K2NaLiPbO4 in Cm was studied in HSE06 hybrid DFT, where its average distance from Li to its 4 nearest neighbors equals 2.055 Å and its average distance from Na to its 4 nearest neighbors equals 2.236 Å.

Within r2SCAN meta-GGA, Be replacing Ga (site 7 of 7) in Ga7P2As3Sb2 in P1 (1 in 14) is found to have a lattice parameter along the a axis of 3.987 Å, a b of 5.734 Å, a cell length c of 14.56 Å, an average distance from the impurity site to the 4 nearest atoms of 2.342 Å and a per-atom volume change ΔV/V0 of -2.169 %.

Na2TlPO4 in I-42m was studied in DFT-LDA, where its effective mass of electrons equals 0.66 m0.

As replacing Te (4-fold site) in CsAlTe2 in C2 (1 in 16) was studied in r2SCAN meta-GGA (remark: doubtful: it includes the strain energy of another functional's geometry), where its substitution energy equals 1.54 eV.

Within TASK, the Mg3AgCu2(1 1 0) surface in P4/mmm (6.6 Å film) (remark: doubtful) is found to have an average DOS within approximately ±0.2 eV of the Fermi level of 0.442 states/eV per atom.

A neutral Br vacancy in Tl2PdBr4 in P4/mmm (28-atom cell, from the pure elements) was studied in HSE06 hybrid DFT (remark: doubtful: it includes the strain energy of another functional's geometry), where its defect formation energy equals 1.72 eV.

the Co2AgCu(1 0 0) surface in I4/mmm (8.9 Å film) was studied in HISS (remark: doubtful), where its average DOS within approximately ±0.2 eV of the Fermi level equals 0.214 states/eV per atom and its spin polarization around the Fermi energy equals 11.06 %.

Within DFT (PBEsol), NbNi2Al in P6_3/mmc is found to have a formation energy from the elements of -0.47 eV atom⁻¹.

Within r²SCAN+D3(BJ)-ATM, a neutral vacancy on the H sublattice (site 1 of 2) in ZnP2O4H4 in Pmma (44-atom cell, from the pure elements) is found to have a defect formation energy of 1.66 eV.

Al replacing Rh in L12 TaRh3 (3.7% Al) was studied in optB88-vdW, where its average DOS within approximately ±0.4 eV of the Fermi level equals 0.560 states/eV per atom.

Within HSE06 hybrid DFT, In replacing Pb in FrPbF3 in Pm-3m (1 in 7) is found to have a calculated largest spacing between adjacent energy levels near the Fermi level of 2.612 eV, a calculated energy of the lowest unoccupied state relative to the highest occupied state of 1.022 eV, a total magnetic moment per cell of 1 Bohr magnetons and a largest single-site spin moment (m_max) of 0.452 Bohr magnetons.

Within HSE06 hybrid DFT, the Ca3Mg2Ag(1 1 0) surface in P4/mmm (7.9 Å film) is found to have a calculated VBM–CBM gap of 0.00 eV.

Ti2Si in I4/mcm was studied in PET-OMat-S (machine-learned potential), where its mean atomic volume equals 15.6 Å³/atom.

Neutral Te on the As site (site 1 of 2) in Y6As3TeS2 in C2/m (36-atom cell) was studied in r²SCAN+SOC, where its average DOS within approximately ±0.4 eV of the Fermi level equals 0.340 states/eV per atom.

Within DFT-LDA, a neutral Mn vacancy in MnB2 in P6/mmm (24-atom cell) is found to have an average DOS within approximately ±0.4 eV of the Fermi level of 0.359 states/eV per atom, a spin polarization around the Fermi energy of 18.31 %, a total magnetic moment per cell of 3.697 Bohr magnetons and a largest single-site spin moment (m_max) of 2.035 Bohr magnetons.

RuIr4Co3 in P4/mmm was studied in r2SCAN meta-GGA, where its formation energy from the elements equals 0.05 eV atom⁻¹.

Co replacing Fe in Fe2O3 in R-3c (1 in 16) was studied in N12 (remark: doubtful: it includes the strain energy of another functional's geometry), where its substitution energy equals 5.83 eV.

the AgSn2Sb(11-20) surface in R-3m (6.3 Å film) was studied in HSE06 hybrid DFT (remark: doubtful: the cell's symmetry or starting geometry may have kept it from a lower structure), where its work function equals 4.11 eV.

ScTi2Ir9 in P4/mmm was studied in DFT (PBEsol), where its C33 equals 439.6 GPa, its C44 equals 225.4 GPa and its polycrystalline Poisson's ratio ν (Hill average) equals 0.272.

Within DFT (PBEsol), Cr substituting for Nb in NbPt2 in Immm (1 in 9) is found to have a substitution energy of 1.56 eV.

Sb replacing Te (site 4 of 5) in MgCd4Te5 in R3m (1 in 20) was studied in r2SCAN meta-GGA (remark: doubtful: the moment doesn't fit the electron count, so bands are partly filled on this k-mesh), where its total magnetic moment per cell equals 0.778 Bohr magnetons and its largest single-site spin moment (m_max) equals 0.217 Bohr magnetons.

Within WC, a neutral vacancy on the Te sublattice (next to 1 Cd and 5 Sn) in CdSn4Te5 in I4/mmm (50-atom cell) is found to have an average DOS within approximately ±0.4 eV of the Fermi level of 0.193 states/eV per atom.

NiCu2Al in P4/mmm was studied in DFT-LDA (remark: doubtful: it includes the strain energy of another functional's geometry), where its formation energy from the elements equals -0.31 eV atom⁻¹.

TaSi2 in P3_212 was studied in HISS, where its average DOS within approximately ±0.4 eV of the Fermi level equals 0.233 states/eV per atom.